{"formula": "monoclinic zirconium titanate", "sg": "P2/c", "case": "(001)-oriented surface, film 10.3 angstroms in thickness", "xc": "PBE", "surface energy [J/m²]": 0.95}
{"formula": "Nowotny–Juza lithium zinc phosphide", "case": "(110)-oriented surface, film 10.2 angstroms in thickness", "xc": "PET-OMAD-S (machine-learned potential)", "surface energy [J/m²]": 0.71}
{"formula": "MgZn3O4", "sg": "Amm2", "case": "(010) surface, 3.9 Å film", "xc": "PBE+D3(BJ)", "remark": "doubtful: it includes the strain energy of another functional's geometry", "surface energy [J/m²]": 3.17}
{"formula": "orthorhombic W3GeSi5", "sg": "Fmm2", "case": "(010)-oriented surface, film 6.9 angstroms in thickness", "xc": "PET-OMat-S (machine-learned potential)", "surface energy [J/m²]": 2.12}